La2CoRu2 (space group Immm) by r2SCAN => elastic constant (C44) 5.9 GPa, elastic constant (C55) 2.1 GPa, elastic constant (C66) 12.7 GPa
HfCu4Al8 (space group I4/mmm) by r2SCAN => elastic constant (C11) 210 GPa, elastic constant (C12) 94.1 GPa, elastic constant (C13) 73.5 GPa, elastic constant (C33) 232 GPa, elastic constant (C44) 59.3 GPa, elastic constant (C66) 88.0 GPa
Cu2InBSe4 (space group I-4) by r2SCAN => elastic constant (C11) 103 GPa, elastic constant (C12) 56.7 GPa, elastic constant (C13) 62.4 GPa, elastic constant (C33) 106 GPa, elastic constant (C44) 42.6 GPa, elastic constant (C66) 40.8 GPa
ZrNiRhPt (space group Pmmm) by r2SCAN => elastic constant (C44) 142 GPa, elastic constant (C55) 125 GPa, elastic constant (C66) 122 GPa
Ba8CaAu4 (space group C2/m) by r2SCAN => elastic constant (C46) 1.4 GPa
YZnInSe3 (space group Cmcm) by r²SCAN+rVV10 => elastic constant (C11) 80.8 GPa, elastic constant (C12) 23.3 GPa, elastic constant (C13) 13.8 GPa, elastic constant (C22) 38.5 GPa, elastic constant (C23) 12.7 GPa, elastic constant (C33) 85.2 GPa
SrNi4In2 (space group I4/mcm) by r2SCAN => elastic constant (C11) 131 GPa, elastic constant (C12) 61.2 GPa, elastic constant (C13) 61.0 GPa, elastic constant (C33) 150 GPa, elastic constant (C44) 31.9 GPa, elastic constant (C66) 31.8 GPa
AgAl5Te8 (space group F-43m) by r²SCAN+rVV10 => elastic constant (C11) 66.8 GPa, elastic constant (C12) 50.6 GPa, elastic constant (C44) 34.5 GPa
silver iron oxide (space group C2/c) by r²SCAN+U => elastic constant (C11) 291 GPa, elastic constant (C12) 97.3 GPa, elastic constant (C13) 109 GPa, elastic constant (C22) 238 GPa, elastic constant (C23) 72.4 GPa, elastic constant (C33) 239 GPa
In5Se6 (space group C2/m) by r²SCAN+rVV10 => elastic constant (C46) 6.1 GPa
C4H11AuBIN2 (space group P-1) by r²SCAN+rVV10 => elastic constant (C11) 23.5 GPa, elastic constant (C12) 6.2 GPa, elastic constant (C13) 8.7 GPa, elastic constant (C22) 28.8 GPa, elastic constant (C23) 10.7 GPa, elastic constant (C33) 20.3 GPa
BaMn(SO4)2 (space group P321) by r²SCAN+U => elastic constant (C11) 58.0 GPa, elastic constant (C12) -1.6 GPa, elastic constant (C13) 30.7 GPa, elastic constant (C33) 84.6 GPa, elastic constant (C44) 31.3 GPa, elastic constant (C14) 6.3 GPa
Ba8PdAg2Au (space group P2/m) by r2SCAN => elastic constant (C11) 22.1 GPa, elastic constant (C12) 8.9 GPa, elastic constant (C13) 11.5 GPa, elastic constant (C22) 22.7 GPa, elastic constant (C23) 13.1 GPa, elastic constant (C33) 23.8 GPa
Hf2Ni2Pt (space group P4/mbm) by r2SCAN => elastic constant (C11) 280 GPa, elastic constant (C12) 153 GPa, elastic constant (C13) 155 GPa, elastic constant (C33) 235 GPa, elastic constant (C44) 80.6 GPa, elastic constant (C66) 84.9 GPa
C14H18Cl2N2Pd (space group P-1) by r²SCAN+rVV10 => elastic constant (C44) 8.3 GPa, elastic constant (C55) 10.7 GPa, elastic constant (C66) 7.0 GPa, elastic constant (C14) -0.8 GPa, elastic constant (C15) 5.0 GPa, elastic constant (C16) -5.0 GPa
BaIn6Ge2 (space group P4/mmm) by r2SCAN => elastic constant (C11) 44.4 GPa, elastic constant (C12) 43.5 GPa, elastic constant (C13) 36.6 GPa, elastic constant (C33) 50.6 GPa, elastic constant (C44) 7.7 GPa, elastic constant (C66) 14.7 GPa
SrLa8Ir4 (space group C2/m) by r2SCAN => elastic constant (C44) 18.3 GPa, elastic constant (C55) 6.3 GPa, elastic constant (C66) 13.3 GPa, elastic constant (C15) 2.2 GPa, elastic constant (C25) 6.6 GPa, elastic constant (C35) 2.5 GPa
Y3ScRu8 (space group R3m) by r2SCAN => elastic constant (C11) 226 GPa, elastic constant (C12) 153 GPa, elastic constant (C13) 139 GPa, elastic constant (C33) 239 GPa, elastic constant (C44) 26.1 GPa, elastic constant (C14) -16.7 GPa
ZnNiFe4O8 (space group R3m) by r²SCAN+U => elastic constant (C11) 310 GPa, elastic constant (C12) 141 GPa, elastic constant (C13) 130 GPa, elastic constant (C33) 295 GPa, elastic constant (C44) 63.5 GPa, elastic constant (C14) 15.1 GPa
chromium(III) oxyhydroxide (space group Pmn2_1) by r²SCAN+U => elastic constant (C44) 166 GPa, elastic constant (C55) 97.5 GPa, elastic constant (C66) 111 GPa
Co3Pt7 (space group C2/m) by r2SCAN => elastic constant (C11) 368 GPa, elastic constant (C12) 207 GPa, elastic constant (C13) 148 GPa, elastic constant (C22) 332 GPa, elastic constant (C23) 192 GPa, elastic constant (C33) 375 GPa
HfV4Mo (space group F-43m) by r2SCAN => elastic constant (C11) 216 GPa, elastic constant (C12) 172 GPa, elastic constant (C44) 27.8 GPa
MgMnRhPt (space group F-43m) by r2SCAN => elastic constant (C11) 221 GPa, elastic constant (C12) 121 GPa, elastic constant (C44) 97.2 GPa
BaHf2N3 (space group Immm) by r2SCAN => elastic constant (C11) 216 GPa, elastic constant (C12) 110 GPa, elastic constant (C13) 113 GPa, elastic constant (C22) 331 GPa, elastic constant (C23) 102 GPa, elastic constant (C33) 288 GPa